Computed values

Compound, Space group, Case, Theory, Remark, Result
SrY2Se2S2, P2, 2 + 2 superlattice, PET-MAD-S 1.6+D3(BJ) (machine-learned potential), -, shear modulus (Hill average) 32.17 GPa; Young's modulus (Hill average) 78.25 GPa; Poisson's ratio (Hill average) 0.216; longitudinal speed of sound in a polycrystal 4.655 km/s; transverse speed of sound in a polycrystal 2.801 km/s; elastic Debye temperature 303.0 K
VMnCr, Cmmm, (1+1) SL, PET-OMat-S (machine-learned potential), -, formation energy -0.13 eV/atom
ordered Ba0.5Sr0.5At2, P-3m1, (1+1) SL, PET-MAD-S 1.6+D3(BJ) (machine-learned potential), -, formation energy -1.80 eV/atom
Cu2InAlS2Se2, P1, -, PBEsol, -, electron effective mass 0.10 m_e
V2Fe, I4/mmm, -, v2-sregTM, -, magnetic moment 0.11 μB/atom
FePtCo2Mn4Pd4, P1, (2+2) SL, PBEsol, not the ground state; doubtful, formation energy 0.06 eV/atom
SrMg2Sn2, I4/mmm, -, PET-OMat-S (machine-learned potential), -, elastic constant C44 18.53 GPa; Poisson's ratio (Hill average) 0.283; longitudinal speed of sound in a polycrystal 3.774 km/s; transverse speed of sound in a polycrystal 2.076 km/s; elastic Debye temperature 224.9 K
Cu3In, Pm-3m, -, RPA@r²SCAN, -, formation energy -0.02 eV/atom